Computed values

NH3 adsorbed on Ir(211) precovered with hexafluoroacetylacetonate at 1.6 per nm², 1.82 nm² cell, hfac: hexafluoroacetylacetonate
functional: optB88-vdW//rev-vdW-DF2
remark: the same calculation in rev-vdW-DF2 missed its lab check on clean surfaces
surface binding energy of the adsorbate, E_b (negative if bound): -1.82 eV

HNMe2 adsorbed on bare Nb(110), coverage 0.81 per nm², intact
functional: r2SCAN+rVV10
remark: this method missed its lab check
adsorption energy, negative when adsorption is favourable: -1.29 eV

W(CH3)6 adsorbed on Si-terminated tetragonal WSi2(112) precovered with 18.5 W per nm², 1.24 nm² cell
functional: r2SCAN+rVV10//rev-vdW-DF2
remark: the same calculation in rev-vdW-DF2 missed its lab check on clean surfaces; an adsorbed state may be short-lived; it may split as it lands; the layer is metastable
surface binding energy of the adsorbate, E_b (negative if bound): -4.90 eV

HCHO adsorbed on Ru(0001) with a precoverage of 2.9 PF3 nm⁻², supercell area of 1.02 nm²
functional: RPBE//rev-vdW-DF2
remark: the same calculation in rev-vdW-DF2 missed its lab check on clean surfaces
surface binding energy of the adsorbate, E_b (negative if bound): -0.51 eV
coverage-induced change in adsorption energy from the clean surface (positive if weaker): 0.07 eV

NiCp2 adsorbed on Si(111), with one H on each top Si atom, non-dissociative adsorption, θ = 0.87 nm⁻²
functional: rev-vdW-DF2//r2SCAN+rVV10
remark: not checked against measurements
adsorption energy, negative when adsorption is favourable: -0.37 eV

acetylacetone (enol) adsorbed on GaAs(110), with one OH on each top Ga and one H on each top As, non-dissociative adsorption, θ = 0.74 nm⁻²
functional: RPBE-D3//r2SCAN+rVV10
remark: not checked against measurements; the surface is metastable, as it has a lower form
adsorption energy, negative when adsorption is favourable: -0.74 eV

AlH(CH3)2 adsorbed on Al/Cu-terminated η2-CuAl(001) (axes b < c < a)
functional: optB88-vdW//rev-vdW-DF2
remark: the same calculation in rev-vdW-DF2 missed its lab check
surface binding energy of the adsorbate, E_b (negative if bound): -1.75 eV
ΔE_f (vs. Al(s), CH4(g), H2(g)): -0.14 eV

Co(acac)3 adsorbed on Co/Si-terminated CoSi2(110), acac: acetylacetonate
functional: rev-vdW-DF2
remark: this method missed its lab check
surface binding energy of the adsorbate, E_b (negative if bound): -1.95 eV
formation energy relative to Co(s), CH4(g), H2O(g) and H2(g): 14.02 eV

NiCl2 on Si-terminated NiSi2(111) with a preadsorbed CH3 density of 5.2 × 10¹⁴ cm⁻², supercell area of 1.15 nm²
functional: RPBE//rev-vdW-DF2
remark: the same calculation in rev-vdW-DF2 missed its lab check on clean surfaces; an adsorbed state may be short-lived; it may split as it lands
surface binding energy of the adsorbate, E_b (negative if bound): -1.64 eV
coverage-induced change in adsorption energy from the clean surface (positive if weaker): 0.51 eV

SiH2(NEt2)2 adsorbed on bare In0.5Ga0.5As(110), coverage 0.51 per nm², intact
functional: RPBE-D3//r2SCAN+rVV10
remark: the same calculation in r2SCAN+rVV10 missed its lab check; the alloy is an ordered stand-in
adsorption energy, negative when adsorption is favourable: -0.84 eV

OH on GaN(10-10) with NH2 on all top Ga sites and H on all top N sites, one per site, non-dissociative adsorption, θ = 1.01 nm⁻²
functional: RPBE-D3//r2SCAN+rVV10
remark: not checked against measurements; at best metastable, as a reacted form is lower in r2SCAN+rVV10
adsorption energy, negative when adsorption is favourable: -0.94 eV

RhF6 on the (111) surface of rhodium precovered with 9.9 fluorine atoms per nm², supercell area of 1.01 nm²
functional: rev-vdW-DF2
remark: this method missed its lab check on clean surfaces
surface binding energy of the adsorbate, E_b (negative if bound): -2.54 eV
coverage-induced change in adsorption energy from the clean surface (positive if weaker): 1.54 eV